First-principles data

| Formula | Symmetry | System | Theory | Mean atomic volume [Å^3/atom] |
|---|---|---|---|---|
| tetragonal Sr2Mg2SiGe | #99 | uniaxial [110] strain of -2.25% | PET-OMAD-S (machine-learned potential) | 24.9 |
| monoclinic KMgCuSe2 | #13 | - | GGA-PBEsol | 25.5 |
| cubic Sr6ZrO8 | #225 | uniaxial [111] strain of +3% | r2SCAN meta-GGA | 17.7 |
| LaCr2Si2C | P4/mmm | -0.5% uniaxial strain along [001] | GGA-PBEsol | 14.1 |